Computed values

## BH3 adsorbate on the clean (111) surface of iridium, not dissociated, surface concentration 0.98E14 cm-2
rev-vdW-DF2 results
remark: at best metastable, as a reacted form is lower in r2SCAN+rVV10
shortest bond from adsorbate B to surface Ir: 2.14 Å

## Nb5N6 in P63/mcm
r²SCAN+rVV10//rev-vdW-DF2 results
remark: not checked against measurements
harmonic enthalpy of formation at 298 K (from solid Nb and N2 gas at 1 bar): -1.352 eV/atom

## Pca2₁ HfO2 with 6.25% Ce on the cation sites, (001) film, εxx = εyy = -2%, single SQS cell (Hf30Ce2O64)
LDA results
remark: not checked against measurements
lattice constant a: 5.096 Å
lattice constant b: 4.906 Å
lattice constant c: 5.102 Å

## baddeleyite (zirconia), vacancy on the oxygen sublattice, O site with 3 Zr ligands, mean bond length 2.09 Å, net spin moment 0 μB when the charge is +2 and 1 μB when it is +1
r²SCAN results
remark: such barriers missed their lab check, and real ones can be far lower
Marcus capture barrier (electron capture at charge +2): 0.01 eV